Computed values

copper–rhenium neutral-atom pair in isolation, zero of energy at infinitely separated atoms, lowest electronic state obtained | scalar-relativistic r2SCAN (remark: not checked against measurements; lacks spin-orbit coupling, which matters here) | potential energy of interaction with the atoms 1.6 Å apart 7.776 eV | potential energy of interaction with the atoms 1.8 Å apart 1.732 eV | potential energy of interaction with the atoms 2 Å apart -0.809 eV | potential energy of interaction with the atoms 2.2 Å apart -1.703 eV
nitrogen–indium neutral-atom pair in isolation, zero of energy at infinitely separated atoms, lowest electronic state obtained | scalar-relativistic MP2 (remark: not checked against measurements) | potential energy of interaction with the atoms 1 Å apart 51.87 eV | potential energy of interaction with the atoms 1.1 Å apart 31.99 eV | potential energy of interaction with the atoms 1.2 Å apart 19.24 eV | potential energy of interaction with the atoms 1.3 Å apart 11.04 eV | potential energy of interaction with the atoms 1.4 Å apart 5.869 eV | potential energy of interaction with the atoms 1.5 Å apart 2.769 eV
calcium–bismuth neutral-atom pair in isolation, zero of energy at infinitely separated atoms, lowest electronic state obtained | scalar-relativistic ωB97M-V (remark: not checked against measurements; lacks spin-orbit coupling, which matters here) | potential energy of interaction with the atoms 1.1 Å apart 139.2 eV | potential energy of interaction with the atoms 1.2 Å apart 96.26 eV | potential energy of interaction with the atoms 1.3 Å apart 67.02 eV | potential energy of interaction with the atoms 1.4 Å apart 46.40 eV | potential energy of interaction with the atoms 1.5 Å apart 32.10 eV | potential energy of interaction with the atoms 1.6 Å apart 22.28 eV
boron–scandium neutral-atom pair in isolation, zero of energy at infinitely separated atoms, lowest electronic state obtained | scalar-relativistic MP2 (remark: not checked against measurements) | potential energy of interaction with the atoms 0.8 Å apart 60.43 eV | potential energy of interaction with the atoms 0.9 Å apart 34.88 eV | potential energy of interaction with the atoms 1 Å apart 20.34 eV | potential energy of interaction with the atoms 1.1 Å apart 12.12 eV | potential energy of interaction with the atoms 1.2 Å apart 7.373 eV | potential energy of interaction with the atoms 1.3 Å apart 4.418 eV
an isolated pair of neutral Se and Hf atoms, lowest electronic state found, relative to the separate atoms | scalar-relativistic ωB97M-V (remark: not checked against measurements; lacks spin-orbit coupling, which matters here) | potential energy of interaction with the atoms 1.6 Å apart 10.73 eV | potential energy of interaction with the atoms 1.8 Å apart 0.582 eV | potential energy of interaction with the atoms 2 Å apart -3.703 eV | potential energy of interaction with the atoms 2.2 Å apart -5.048 eV
cadmium–tungsten neutral-atom pair in isolation, zero of energy at infinitely separated atoms, lowest electronic state obtained | scalar-relativistic LDA (remark: not checked against measurements; lacks spin-orbit coupling, which matters here) | potential energy of interaction with the atoms 1.8 Å apart 8.765 eV | potential energy of interaction with the atoms 2 Å apart 3.235 eV | potential energy of interaction with the atoms 2.2 Å apart 0.621 eV | potential energy of interaction with the atoms 2.4 Å apart -0.501 eV | potential energy of interaction with the atoms 2.6 Å apart -0.890 eV
neon–iodine neutral-atom pair in isolation, zero of energy at infinitely separated atoms, lowest electronic state obtained | scalar-relativistic PBE0 (remark: not checked against measurements) | potential energy of interaction with the atoms 0.2 Å apart 9507.0 eV | potential energy of interaction with the atoms 0.25 Å apart 5857.5 eV | potential energy of interaction with the atoms 0.3 Å apart 3883.3 eV | potential energy of interaction with the atoms 0.35 Å apart 2711.4 eV | potential energy of interaction with the atoms 0.4 Å apart 1935.7 eV | potential energy of interaction with the atoms 0.45 Å apart 1398.4 eV
iron–mercury neutral-atom pair in isolation, zero of energy at infinitely separated atoms, lowest electronic state obtained | scalar-relativistic PBE0 (remark: not checked against measurements) | potential energy of interaction with the atoms 2.4 Å apart 0.358 eV | potential energy of interaction with the atoms 2.6 Å apart 0.090 eV
fluorine–arsenic neutral-atom pair in isolation, zero of energy at infinitely separated atoms, lowest electronic state obtained | scalar-relativistic MP2 (remark: not checked against measurements) | potential energy of interaction with the atoms 1.1 Å apart 19.04 eV | potential energy of interaction with the atoms 1.2 Å apart 8.340 eV | potential energy of interaction with the atoms 1.3 Å apart 2.231 eV | potential energy of interaction with the atoms 1.4 Å apart -1.183 eV | potential energy of interaction with the atoms 1.5 Å apart -3.006 eV
zinc–rhodium neutral-atom pair in isolation, zero of energy at infinitely separated atoms, lowest electronic state obtained | scalar-relativistic r2SCAN (remark: not checked against measurements) | potential energy of interaction with the atoms 2.2 Å apart -1.001 eV
bromine–mercury neutral-atom pair in isolation, zero of energy at infinitely separated atoms, lowest electronic state obtained | scalar-relativistic MP2 (remark: not checked against measurements) | potential energy of interaction with the atoms 1.1 Å apart 150.2 eV | potential energy of interaction with the atoms 1.2 Å apart 96.14 eV | potential energy of interaction with the atoms 1.3 Å apart 62.19 eV | potential energy of interaction with the atoms 1.4 Å apart 40.36 eV | potential energy of interaction with the atoms 1.5 Å apart 26.08 eV | potential energy of interaction with the atoms 1.6 Å apart 16.62 eV
an isolated pair of neutral N and Mg atoms, lowest electronic state found, relative to the separate atoms | scalar-relativistic CCSD(T) (remark: not checked against measurements) | potential energy of interaction with the atoms 0.3 Å apart 918.7 eV | potential energy of interaction with the atoms 0.35 Å apart 641.4 eV | potential energy of interaction with the atoms 0.4 Å apart 455.6 eV | potential energy of interaction with the atoms 0.45 Å apart 328.7 eV | potential energy of interaction with the atoms 0.5 Å apart 241.0 eV | potential energy of interaction with the atoms 0.6 Å apart 136.2 eV